{"formula": "Sr2MnO2Cl2", "sg": "I4/mmm, no. 139", "case": "uniaxially strained by +1.6% along [001]", "xc": "PBEsol+DMFT", "largest lasting moment of a d shell in the paramagnet [μB]": 4.788, "largest instantaneous moment of a d shell [μB]": 4.810}